Relaxed structures from a DFT study of Pd on Al's site in GaAl7N8 (Cm)

They can include metastable forms and reference structures, such as a clean host or a free molecule. Learned potentials proposed many of the starting structures, and made any amorphous part.

A periodic cell (Al27Ga4N32Pd, charge -1, net moment 2 μB), relaxed in DD-RSH-CAM:
64
Lattice="-5.0094 -6.2314 -5.3961 5.0094 -6.2314 5.3961 -5.0098 -6.2314 5.3975" pbc="T T T"
Al -5.025 -7.79 -2.702
Al -2.48 -9.355 -1.819
N -4.38 -9.337 -1.841
Pd -2.489 -6.251 -1.783
N -4.636 -6.23 -1.787
Al -2.482 -3.113 -1.808
N -6.962 -9.322 -0.017
Ga -5.014 -9.34 -0.006
N -1.902 -9.335 -0.001
Ga -0.001 -6.226 0.033
N -1.901 -3.116 0.004
N -1.888 -6.216 0.297
Al -7.511 -10.895 0.886
N -4.379 -10.935 0.896
Al -2.499 -10.897 0.889
N 0.608 -10.87 0.916
N -4.405 -7.76 0.936
N 0.626 -7.833 0.935
N 0.628 -4.623 0.935
N 0.606 -1.589 0.913
Al -2.503 -7.795 0.952
Al -2.506 -4.651 0.956
N -6.827 -14.208 2.547
N -6.834 -10.743 2.579
Al -4.99 -14.035 2.675
N -1.925 -14.032 2.684
Al -4.99 -10.893 2.681
N -1.925 -10.892 2.68
Al -0.016 -10.901 2.696
Al -5.011 -7.786 2.712
N -1.896 -7.818 2.744
Al -0.001 -7.798 2.704
Al -0.001 -4.66 2.704
N -1.896 -4.636 2.749
N -4.409 -15.583 3.606
Al -2.518 -15.561 3.603
N -4.4 -12.464 3.563
Al -2.472 -12.461 3.598
Al -2.519 -9.361 3.594
N 0.629 -9.353 3.555
N -4.411 -9.34 3.603
N -4.376 -6.23 3.559
Al -2.478 -6.228 3.59
N 0.587 -6.23 3.59
Al 2.492 -6.233 3.596
Al -5.003 -15.57 5.401
N -1.932 -12.462 5.424
Al -0.018 -12.458 5.418
Al -5.004 -9.351 5.399
N -1.954 -9.374 5.365
Ga -0.007 -9.348 5.389
Ga -5.004 -6.229 5.395
N -1.901 -6.23 5.389
Al 0.004 -6.229 5.393
N 3.063 -6.228 5.39
Al -2.502 -14.021 6.318
Al -2.5 -10.901 6.314
N 0.602 -10.926 6.334
Al -2.503 -7.804 6.269
N 0.634 -7.754 6.289
Al 2.512 -7.789 6.287
N -1.898 -13.997 8.112
N -1.898 -10.935 8.11
Al -0.002 -10.905 8.109

A periodic cell (Al27Ga4N32Pd, charge -2, net moment 1 μB), relaxed in DD-RSH-CAM:
64
Lattice="-5.0094 -6.2314 -5.3961 5.0094 -6.2314 5.3961 -5.0098 -6.2314 5.3975" pbc="T T T"
Al -5.043 -7.796 -2.693
Pd -2.701 -6.236 -1.95
N -4.37 -9.335 -1.83
Al -2.459 -9.33 -1.805
N -4.907 -6.227 -1.756
Al -2.46 -3.132 -1.804
Ga -10.001 -12.461 0.019
Al -4.999 -12.461 0.007
N -1.936 -12.461 0.01
N -6.958 -9.324 -0.008
Ga -5.012 -9.341 0.009
N -1.895 -9.338 0.01
Al 0.011 -9.339 0.015
Ga 0 -6.23 0.001
N -1.894 -3.122 0.011
Al 0.011 -3.121 0.014
N -1.858 -6.231 0.271
Al -7.494 -10.903 0.929
N -4.369 -10.938 0.898
Al -2.498 -10.891 0.896
N 0.613 -10.866 0.929
Al -2.485 -7.776 0.938
N 0.628 -7.84 0.947
Al -2.485 -4.684 0.938
N 0.628 -4.62 0.947
N 0.613 -1.594 0.929
N -4.397 -7.762 0.953
N -6.764 -14.219 2.579
N -6.77 -10.709 2.581
N -1.937 -14.074 2.673
Al -4.957 -14.012 2.706
Al -4.961 -10.912 2.706
Al -0.035 -10.893 2.704
N -1.938 -10.848 2.672
Al -5.006 -7.792 2.728
Al 0.003 -7.798 2.711
Al 0.003 -4.661 2.711
N -1.891 -7.812 2.754
N -1.89 -4.647 2.754
N -4.397 -15.591 3.626
Al -2.517 -15.576 3.612
N -4.305 -12.461 3.573
Al -2.341 -12.461 3.616
N 0.638 -9.355 3.567
N -4.398 -9.332 3.625
Al -2.518 -9.347 3.612
N -4.372 -6.23 3.574
Al -2.471 -6.23 3.601
N 0.596 -6.23 3.599
Al 2.501 -6.231 3.611
N -1.95 -9.368 5.388
Ga -0.003 -9.35 5.405
N -1.892 -6.23 5.397
N -1.948 -12.461 5.492
Al -0.04 -12.46 5.455
Al -2.508 -14.027 6.34
Al -2.507 -10.896 6.34
Al -2.484 -7.789 6.326
N 0.641 -7.753 6.293
Al 2.512 -7.8 6.292
N 0.612 -10.929 6.35
N -1.893 -13.994 8.134
N -1.893 -10.93 8.134
Al 0.003 -10.9 8.125

A periodic cell (Al27Ga4N32Pd, charge -3), relaxed in DD-RSH-CAM:
64
Lattice="-5.0094 -6.2314 -5.3961 5.0094 -6.2314 5.3961 -5.0098 -6.2314 5.3975" pbc="T T T"
Ga -4.99 -6.229 -5.376
Al -4.976 -7.778 -2.674
Pd -2.87 -6.342 -1.932
N -4.385 -9.364 -1.824
Al -7.511 -9.344 -1.789
Al -2.474 -9.294 -1.799
Al -2.468 -3.154 -1.801
Al -4.999 -12.462 0.009
N -1.934 -12.459 0.012
N -6.961 -9.326 -0.008
Ga -5.018 -9.345 0.013
N -1.889 -9.338 0.009
N -1.892 -3.122 0.01
N -1.837 -6.225 0.259
N -4.366 -10.941 0.895
Al -2.496 -10.885 0.895
N 0.613 -10.863 0.924
Al -2.489 -7.764 0.903
N 0.63 -7.841 0.947
Al -2.486 -4.69 0.914
N 0.631 -4.619 0.946
N 0.61 -1.6 0.913
Al -7.493 -10.914 0.955
N -4.401 -7.764 0.961
N -6.719 -14.276 2.552
N -6.753 -10.674 2.576
N -1.914 -14.091 2.662
Al -4.941 -14.009 2.706
Al -4.965 -10.916 2.709
Al -0.006 -10.887 2.712
N -1.932 -10.822 2.655
Al -5.016 -7.797 2.733
N -1.899 -7.802 2.739
Al -0.006 -7.792 2.705
N -1.897 -4.655 2.743
Al -0.006 -4.669 2.704
N -4.38 -15.592 3.63
N -4.272 -12.46 3.568
Al -2.246 -12.457 3.616
N -4.392 -9.331 3.626
Al -2.515 -9.341 3.603
N 0.631 -9.334 3.57
N -4.377 -6.228 3.572
Al -2.476 -6.229 3.597
N 0.591 -6.231 3.599
Al 2.498 -6.227 3.614
N -0.047 -12.436 3.651
Al -4.994 -15.569 5.408
Ga -4.995 -12.461 5.38
Al -4.999 -9.355 5.408
N -1.952 -9.364 5.381
Ga -0.009 -9.343 5.409
N -1.891 -6.229 5.393
N -1.951 -12.46 5.526
Al -0.027 -12.456 5.458
Al -2.488 -7.777 6.348
Al 2.526 -7.803 6.297
N 0.656 -7.75 6.288
Al -2.504 -14.03 6.352
Al -2.504 -10.889 6.352
N 0.612 -10.922 6.358
N -1.9 -13.991 8.149
N -1.9 -10.927 8.15
Al -0.006 -10.888 8.13
